Simulation summary

[DFT (PBEsol)] hexagonal titanium diboride, neutral B monovacancy (V_B), 24-atom simulation cell, B-rich chemical potentials (remark: doubtful: it includes the strain energy of another functional's geometry): defect formation enthalpy ΔHf = 3.78 eV
[DFT (PBEsol)] GeSiTa₂ (Pmm2), neutral Ta monovacancy (V_Ta) (next to 4 Ge, 2 Si and 6 Ta), 32-atom cell, chemical potentials of the pure elements: defect formation enthalpy ΔHf = 2.33 eV
[PBE+D3(BJ)] Se₈TaW₃ (Pmm2), neutral Se monovacancy (V_Se) (site 3 of 4), 24-atom cell, chemical potentials of the pure elements: defect formation enthalpy ΔHf = 3.42 eV
[PET-OMat-S (machine-learned potential)] TaNbAl6 (C2/m), neutral Nb-on-Al antisite (next to 8 Al, 3 Nb and 1 Ta), 24-atom cell, from the pure elements: defect formation enthalpy ΔHf = 1.36 eV
[DFT (PBEsol)] In2AlGaO6 (Cm), neutral O vacancy (site 4 of 6), 30-atom cell, from the pure elements: defect formation enthalpy ΔHf = 4.43 eV
[DFT (PBEsol)] Al₂AsInP₂ (Imm2), neutral As on the In site (As_In), 30-atom cell, chemical potentials of the pure elements: defect formation enthalpy ΔHf = 1.65 eV
[DFT (PBE)] L12 NbRu3 (Pm-3m), neutral Ru-on-Nb antisite, 32-atom cell, Nb-rich: defect formation enthalpy ΔHf = 1.33 eV
[DFT (PBEsol)] CdI2-type palladium ditelluride, neutral O interstitial (Oᵢ), 27-atom simulation cell, Pd-rich chemical potentials: defect formation enthalpy ΔHf = 0.07 eV
[PET-OMAD-S (machine-learned potential)] thallium indium disulfide-II, neutral In on the Tl site (In_Tl), 28-atom cell, chemical potentials of the pure elements: defect formation enthalpy ΔHf = 0.29 eV
[SevenNet-0 (machine-learned potential)] Ge₃Si₅ (Cm), neutral Si monovacancy (V_Si) (site 2 of 5), 32-atom simulation cell, Ge-rich chemical potentials: defect formation enthalpy ΔHf = 2.08 eV
[DFT-LDA] hafnium germanate (Cmmm), neutral O monovacancy (V_O) (next to 1 Ge and 2 Hf), 24-atom cell, chemical potentials of the pure elements (remark: doubtful: it includes the strain energy of another functional's geometry): defect formation enthalpy ΔHf = 5.74 eV
[DFT (PBEsol)] AlGaInP₃ (P3m1), neutral In on the Al site (In_Al), 24-atom cell, chemical potentials of the pure elements (remark: doubtful): defect formation enthalpy ΔHf = 0.76 eV
[PET-OMat-S (machine-learned potential)] N₄NbZr₃ (I4/mmm), neutral Zr monovacancy (V_Zr) (site 3 of 3), 32-atom cell, chemical potentials of the pure elements: defect formation enthalpy ΔHf = 2.77 eV
[PBE+D3(BJ)] Cd₂SeTe (P4̄m2), neutral interstitial Se (Seᵢ), in-plane strain: +2% biaxial, plane: (001), cell size: 32 atoms, μi = μi(pure element) (remark: doubtful: it includes the strain energy of another functional's geometry): defect formation enthalpy ΔHf = 0.95 eV
[PET-OMat-S (machine-learned potential)] thallium(I) iodide (I4/mmm), neutral I monovacancy (V_I), (001) biaxial strain ε = +1%, 32-atom cell, I-rich limit: defect formation enthalpy ΔHf = 1.90 eV
[DFT (PBE)] Ge₇Si₅ (Cm), neutral Ge monovacancy (V_Ge) (site 7 of 7), 36-atom simulation cell, Ge-rich chemical potentials: defect formation enthalpy ΔHf = 3.27 eV
[SevenNet-0 (machine-learned potential)] lanthanum copper oxytelluride (P4/nmm), neutral Cu monovacancy (V_Cu), 32-atom cell, chemical potentials of the pure elements: defect formation enthalpy ΔHf = -0.16 eV
[MACE-MPA-0 (machine-learned potential)] HfZr2TiO8 (I-42m), neutral Zr vacancy, 24-atom cell, from the pure elements: defect formation enthalpy ΔHf = 13.93 eV
[DFT (PBEsol)] C₃Nb₂Ta₃Ti (Cm), neutral Ta monovacancy (V_Ta) (site 3 of 3), 27-atom cell, chemical potentials of the pure elements: defect formation enthalpy ΔHf = 5.15 eV
[PET-OMat-S (machine-learned potential)] zinc telluride (I4̄m2), neutral Zn on the Te site (Zn_Te), (001) biaxial strain ε = -1%, 32-atom cell, Te-rich limit: defect formation enthalpy ΔHf = 4.08 eV
[DFT (PBEsol)] O₄SiSn (Cmmm), neutral Si monovacancy (V_Si), 24-atom supercell at +0.8% (001) epitaxial strain ({001} in tetragonal indexing), pure-element chemical potentials: defect formation enthalpy ΔHf = 13.52 eV
[DFT (PBE)] AlN₆Sc₂Y₃ (P3m1), neutral Sc on the Y site (Sc_Y) (site 2 of 3), 36-atom cell, chemical potentials of the pure elements: defect formation enthalpy ΔHf = -0.41 eV
[WC] NbSi₆Ta₂ (C222), neutral Ta on the Si site (Ta_Si) (next to 3 Nb, 9 Si and 2 Ta), 36-atom cell, chemical potentials of the pure elements (remark: doubtful: it includes the strain energy of another functional's geometry): defect formation enthalpy ΔHf = 2.27 eV
[r2SCAN meta-GGA] auricupride (AuCu₃), neutral Au monovacancy (V_Au), 32-atom simulation cell, Cu-rich chemical potentials: defect formation enthalpy ΔHf = 1.46 eV
[PET-OMat-S (machine-learned potential)] PbSb2O6 (P-31m), neutral Pb-on-Sb antisite, 27-atom cell, from the pure elements: defect formation enthalpy ΔHf = 3.47 eV
[PET-OMat-S (machine-learned potential)] Si₅Sn₃ (P4̄3m), neutral Sn on the Si site (Sn_Si) (next to 1 Si and 3 Sn), 32-atom simulation cell, Sn-rich chemical potentials: defect formation enthalpy ΔHf = 0.36 eV
[r2SCAN meta-GGA] Al₃Mg (Cmmm), neutral Al on the Mg site (Al_Mg), 32-atom simulation cell, Mg-rich chemical potentials (remark: doubtful: it includes the strain energy of another functional's geometry): defect formation enthalpy ΔHf = -0.03 eV
[PET-OMAD-S (machine-learned potential)] Al₂CuTi (P4/mmm), neutral Cu monovacancy (V_Cu), 32-atom cell, chemical potentials of the pure elements: defect formation enthalpy ΔHf = 0.48 eV
[DFT (PBE)] dipotassium disulfide (P6̄2m), neutral S monovacancy (V_S) (site 1 of 2), 36-atom simulation cell, S-rich chemical potentials: defect formation enthalpy ΔHf = 0.90 eV
[DFT (PBE)] Ge₇Si (Cm), neutral interstitial Ge (Geᵢ), 32-atom simulation cell, Si-rich chemical potentials: defect formation enthalpy ΔHf = 2.62 eV
[MACE-MPA-0 (machine-learned potential)] GeO₈Si₂Sn (C2), neutral Ge on the Si site (Ge_Si), 24-atom cell, chemical potentials of the pure elements: defect formation enthalpy ΔHf = 3.46 eV
[DFT (PBEsol)] AsLi₆O₈Sb (P2), neutral Li monovacancy (V_Li) (site 4 of 6), 32-atom cell, chemical potentials of the pure elements: defect formation enthalpy ΔHf = 4.87 eV